Simulation summary

Q: What does DFT-PBEsol give for the (101) surface of Bi2O2Se in I4/mmm (3.7 Å film)?
A: The CBM depth below vacuum is 3.45 eV.

Task: estimate the BLYP result for a two-dimensional structure of BrClIn$_{2}$ (remark: doubtful).
Answer: CBM depth below vacuum 2.33 eV

Task: estimate the DFT-PBE result for BaHgO$_{2}$(11-20) in R-3m, no. 166 (6.3 Å film).
Answer: CBM depth below vacuum 1.94 eV

Task: estimate the DFT-PBEsol result for AlAsInP(010) in Cc, no. 9 (8.2 Å film).
Answer: CBM depth below vacuum 4.08 eV

Task: estimate the DFT-r2SCAN result for a two-dimensional structure of Bi$_{2}$InSbTe$_{6}$ (remark: doubtful).
Answer: CBM depth below vacuum 4.74 eV

Task: estimate the DFT-PBEsol result for the (100) surface of CsCuO in Cmcm (5.9 Å film).
Answer: CBM depth below vacuum 1.20 eV

Task: estimate the optB88-vdW result for sodium bismuth sulfide(11-20) in R-3m, no. 166 (8.1 Å film).
Answer: CBM depth below vacuum 3.14 eV

Q: What does optB88-vdW give for a two-dimensional structure of SSeSn in P3m1, no. 156 (1 layer) (remark: doubtful)?
A: The CBM depth below vacuum is 5.69 eV.

Task: estimate the DFT-PBE result for β-yttrium disilicate(110) (10.8 Å film).
Answer: CBM depth below vacuum 2.10 eV

Q: What does PBE+D3(BJ) give for Ga$_{2}$NP(11-20) in R3m, no. 160 (7.1 Å film)?
A: The CBM depth below vacuum is 4.35 eV.

Q: What does DFT (LDA) give for a two-dimensional structure of monoclinic germanium phosphide in C2/m, no. 12 (2 layers)?
A: The CBM depth below vacuum is 4.37 eV.

Q: What does PW91 give for a film, in (11-20) orientation, of GaInN$_{2}$ (about 8 Å thick (on the ordered crystal's own axes), with Al for the outermost In)?
A: The CBM depth below vacuum is 4.56 eV.

Q: What does DFT-PBEsol give for AsNb$_{2}$P(010) in Imm2, no. 44 (3.4 Å film)?
A: The CBM depth below vacuum is 4.86 eV.

Task: estimate the r2SCANh result for monoclinic GaInO$_{3}$(001) in C2/m, no. 12 (17.7 Å film).
Answer: CBM depth below vacuum 5.44 eV

Task: estimate the DFT (LDA) result for a two-dimensional structure of BiI$_{2}$SbSe$_{2}$ in Pmc2$_{1}$, no. 26 (1 layer).
Answer: CBM depth below vacuum 4.50 eV

Task: estimate the PBE+D3(BJ) result for a two-dimensional structure of MoSSe in Pm, no. 6 (1 layer) (remark: doubtful).
Answer: CBM depth below vacuum 4.35 eV